Simulation summary

An O atom (bonded to 2 In, 1 Ga and 1 Zn; 3.42 Å from the defect) at an O vacancy holding one H (charge -1; as H on metal; the missing O was bonded to 2 In and 2 Zn; nearest metals Zn at 1.5 Å, In at 2.1 Å, In at 2.2 Å, Zn at 2.4 Å and In at 3.4 Å) in amorphous In-Ga-Zn-O (In:Ga:Zn = 2:1:1) was studied in r²SCAN (remark: not checked against measurements; a learned potential made the glass; it may ionize in a larger cell; metals trap two of the electrons, and in HSE06 such forms are almost never as stable as charge +1; without the cell's charged background, about 0.2 eV higher per unit of positive charge; with the core hole its sign may differ), where its initial-state O 1s binding-energy shift (relative to its element's mean in the defect-free film) equals 0.54 eV and its initial-state O 1s binding-energy shift (relative to the same atom without the defect) equals 0.16 eV.

Within r²SCAN, an ordered alloy with C substituting for 1 of 8 Si atoms in Si in Fd$\bar{3}$m (Si$_{7}$C (P$\bar{4}$3m), uncharged cell, pure shear stress on (111) along [11$\bar{2}$], other stresses zero) is found to have a strain energy (at 1.4% shear strain) of 0.8 meV/atom, a strain energy (at 3.5% shear strain) of 4.7 meV/atom, a strain energy (at 7% shear strain) of 17.9 meV/atom, a strain energy (at 10.5% shear strain) of 38.2 meV/atom, a strain energy (at 14% shear strain) of 63.6 meV/atom and a strain energy (at 17.5% shear strain) of 92.3 meV/atom.

the gas-phase dissociative electron attachment e⁻ + InCl2(dmp) → InCl(dmp) + Cl⁻ (dmp: 3-dimethylaminopropyl) was studied in ωB97M-V//ωB97X-D3(BJ) (remark: not checked against measurements), where its thermochemical threshold energy at 0 K equals 0.68 eV.

Within HSE06 on r2SCAN geometries, a Zn atom (bonded to 5 O at 1.97 to 2.38 Å) in amorphous Ga-Zn oxide (Ga:Zn = 1:5) (defect-free, quenched sample 2) (remark: such values missed their lab check; a learned potential made the glass) is found to have a quadrupole coupling C_Q of ⁶⁷Zn of -13.5 MHz.

O vacancy with added H near the amorphous SiO$_{2}$/amorphous InGaZnO$_{4}$ interface (model 2) (in the amorphous InGaZnO$_{4}$, 6.6 Å away from interface 1) was studied in HSE (remark: one site in one model; a metastable level; the glass itself may hold the carrier; the passivant doesn't stay bonded at the defect; this method missed its lab check), where its transition level above valence band of amorphous InGaZnO4 (+2/+1) equals 1.85 eV.

The reaction O-H* + O-ZnEt* → (O)2Zn* + C2H6 (later ligand exchange; following O-H* + ZnEt2 → O-ZnEt* + C2H6; the grafted Zn is bonded to one O and one OH of the surface) on hydroxylated monoclinic HfO2(-111), with 2.3 terminal OH and 2.3 bridging OH per nm² (1.31 nm² cell) was studied in HSE06-D3(BJ)//r2SCAN+rVV10 (remark: r2SCAN+rVV10 missed its lab check on barriers), where its activation barrier equals 1.81 eV and its reverse barrier (from the adsorbed products) equals 0.93 eV.

Within r2SCAN on r2SCAN+rVV10 geometries, the reaction Si-N + HBr → Si-Br + H-N of one molecule with one Si-N bond in amorphous Si2N2O (at one 1.75 Å bond picked as typical, with the attacked Si bonded to 2 O and 2 N, and the leaving N to 3 Si at angles of 131° and 132° to the bond) (remark: not checked against measurements; a learned potential made the glass) is found to have an energy of the molecule beside the bond before it reacts (relative to the free gas and the empty glass) of 1.89 eV.

Within LAK on r2SCAN geometries, a Ga atom (bonded to 4 O; 3.43 Å from the defect) (the lower in coupling of 2 such) at an O vacancy holding one H (charge -1; as H on metal; the missing O was bonded to 4 Ga; nearest metals Ga at 1.2 Å, Ga at 1.5 Å, Ga at 3.2 Å, Ga at 3.4 Å and Ga at 3.4 Å) in am-Ga$_{2}$O$_{3}$ (remark: such values missed their lab check; a learned potential made the glass; metals trap two of the electrons, and in HSE06 such forms are almost never as stable as charge +1) is found to have a quadrupole coupling C_Q of ⁷¹Ga of -25.6 MHz.

Within HSE, F on O's site in amorphous In-Zn oxide (In:Zn = 5:1) (at an O site originally bonded to In at 2.04 Å, In at 2.11 Å, In at 2.15 Å) (remark: a learned potential made the glass; not checked against measurements; one site in one model) is found to have a reaction energy of filling the O vacancy (negative if favourable) (from ½F2, charge 0 when empty and +1 when filled, Fermi level at the conduction band minimum) of -4.80 eV and a reaction energy of filling the O vacancy (negative if favourable) (from ½F2, charge +2 when empty and +1 when filled, Fermi level at the conduction band minimum) of -4.23 eV.

Within ωB97X-D3(BJ), gaseous Ru(allyl)2(CO)2⁻ (doublet, rearranged, anion of: bis(allyl)dicarbonylruthenium) is found to have a zero-point energy of 4.241 eV.

Al/Ni-terminated NiAl(110) with adsorbed Al(CH$_{3}$)Cl$_{2}$ was studied in detailed balance with unit sticking on rev-vdW-DF2 (remark: this method missed its lab check on binding energies), where its log10 of the desorption rate constant in s⁻¹ (200 °C) equals 1.4, its log10 of the desorption rate constant in s⁻¹ (300 °C) equals 4.1 and its log10 of the desorption rate constant in s⁻¹ (400 °C) equals 6.0.

Within ωB97M-V//ωB97X-D3(BJ), Cl⁻ formation from gaseous CuCl(PF$_{3}$) by electron-induced ion-pair dissociation, leaving Cu(PF$_{3}$)⁺ (remark: not checked against measurements) is found to have a thermochemical threshold energy at 0 K of 7.76 eV.